{"formula": "orthorhombic ordered Mg0.5Cd0.5Te", "sg": "#26", "case": "(110)-oriented surface, 4.0 Å film", "xc": "r2SCAN", "VBM depth below vacuum [eV]": 5.80}
{"formula": "tetragonal ordered AlP0.8Sb0.2", "sg": "#82", "case": "(100)-oriented surface, 17.7 Å film", "xc": "HSE06", "VBM depth below vacuum [eV]": 5.41}
{"formula": "monoclinic Mn1 S4 Ti1 V1", "sg": "#8", "case": "(010)-oriented surface, 6.5 Å film", "xc": "r2SCAN", "remark": "doubtful", "VBM depth below vacuum [eV]": 4.92}
{"formula": "chalcopyrite ZnSnN2", "sg": "#122", "case": "(110)-oriented surface, 8.4 Å film", "xc": "HSE06", "VBM depth below vacuum [eV]": 6.03}